DFT results

At the ωB97M-V//ωB97X-D3(BJ) level, gaseous NbCl4(OtBu) (name: (tert-butoxo)tetrachloroniobium) shows a Nb 4d AO contribution to the excess-electron MO (optimized anion) of 68 %, a Cl 3p AO contribution to the excess-electron MO (optimized anion) of 25 %, a residual weight of the relaxed anion's extra-electron orbital after projecting out the occupied free-atom shells of 6 % and an RMS radius of the excess-electron orbital in the relaxed anion of 1.6 Å.